Simulation summary

clean Ru(0001) vs. amorphous SiO2 with 4.1 OH/nm², initial uptake of bis(cyclopentadienyl)dihydridomolybdenum with no inhibitor, precursor at 10 Pa; transition-state theory on rev-vdW-DF2//r2SCAN+rVV10 (no better than guessing on published processes) (remark: this method missed its lab check on sticking probabilities; first steps on ideal surfaces, not a film's selectivity; one patch of a glass that a learned potential made; the slab has a lower form; this approach missed its lab check on selectivity; uptake on Ru(0001) may be too high; uptake on SiO2 may be too high); decadic logarithm of the uptake rate ratio r(Ru(0001))/r(SiO2) at 350 °C 6.5
bare W(110), Mo atom (in C8H22MoN4; bonded to H and 4 N, and to 2 W of the surface) of reacted Mo(NMe2)4 (split into C8H22MoN4 (on W) and 2 × H (on W)), coverage 0.88 per nm²; r2SCAN+rVV10 (remark: other products may be lower); molybdenum–hydrogen bond length 1.84 angstrom; shortest Mo-N bond distance 2.04 angstrom; largest bonded Mo–N distance 2.31 angstrom; shortest Mo–W bond length to the surface 2.60 angstrom; distance from Mo to the farthest surface W atom bonded to it 2.64 angstrom; z − z(top heavy atom of the adsorbate-free surface) 2.1 angstrom
beta-Si3N4 [P63/m], vacancy of N, on the N site with 3 Si neighbours at a mean 1.73 Å, net spin 1 μB at charge +2 and 0 μB at charge +1; hybrid DFT (HSE06) (remark: one charge is never the lowest (negative U); such barriers missed their lab check, and real ones can be far lower); classical barrier for hole capture at charge state +1 (configuration-coordinate diagram) 0.35 eV
gas-phase conversion of GeCl4 to GeCl3OCH3 via protonolysis by CH3OH with release of HCl; ωB97X-D3(BJ); ΔS of reaction at 1 bar and 298 K -0.4 J/(mol K); change in zero-point energy on reaction -9.4 kJ mol⁻¹
the reaction Ir(cyclo[CH2CH2CHCHCH2CHCHCH])* → Ir* + cyclo[CH2CH2CHCHCH2CHCHCH]* on Al/Ir-terminated IrAl(110); optB88-vdW//rev-vdW-DF2 (remark: this method puts whole depositions too far uphill); surface reaction energy ΔE, each adsorbate in its own cell 1.23 eV
1L-Ga2S3 (α-In2Se3 type), at +1% biaxial strain, in a form with sixfold metals and the middle anion centred (AbCaB), on the polar form's lattice; r2SCAN+rVV10 (remark: not checked against measurements); energy relative to the polar phase 485.25 meV per 5-atom cell
free-standing (010) slab of antipolar orthorhombic (Pbca) HfO2 with 6 cation layers, indexed on a 10.0 × 5.2 × 5.0 Å cell, at -3% biaxial strain, bare; r2SCAN+rVV10 (remark: not checked against measurements); mean cation–O bond length for 2-coordinate O at the surface 1.99 angstrom; mean Bader charge of 2-coordinate oxygen at the surface -1.26 e; mean cation–O bond length for 3-coordinate O at the surface 2.03 angstrom; mean Bader charge of 3-coordinate oxygen at the surface -1.29 e; mean cation–O bond length for 4-coordinate O at the surface 2.17 angstrom; mean Bader charge of 4-coordinate oxygen at the surface -1.32 e
LaF3(0001), reaction La* + 3 F* + 2 NMe3(g) → La vacancy + LaF3(NMe3)2(g) at a top La atom (originally bonded to 9 F), 1.33 nm² cell; r2SCAN+rVV10 (remark: not checked against measurements); ΔE_overall per atom removed 4.22 eV
CsCl-type nickel beryllide; hybrid DFT (HSE06) (remark: not checked against measurements; the lattice has imaginary phonons at 295 K in one or more functionals); spin-summed Fermi surface area 33.9 Å⁻²; v_F (Fermi-surface average) 9.14 ×10⁵ m/s; g(E_F), electronic density of states per atom at the Fermi level 0.285 states/(eV atom)
gas-phase dissociative electron attachment e⁻ + MoCpCl(CO)3 → MoCp(CO)3⁻ + Cl; r2SCAN-D4//ωB97X-D3(BJ) (remark: not checked against measurements); 0 K thermochemical limit for the reaction 0.49 eV
wurtzite ZnO [P63mc], Ga on Zn's site next to a vacancy of Zn, charge -1, atom: Ga with 4 O at 1.81 to 1.89 Å, part of the defect; PBEsol ΔSCF on r2SCAN geometries (remark: such values missed their lab check, which had only other elements); Ga 2p BE shift referenced to the gallium-on-zinc defect with charge +1 -0.95 eV
[Ru(NH3)(OH)(H2O)4]+ in water, octahedral, singlet; ωB97M-V/SMD//B3LYP-D4 with 12 explicit outer waters; total intrinsic atomic orbital (IAO) charge on the outer waters 0.16 e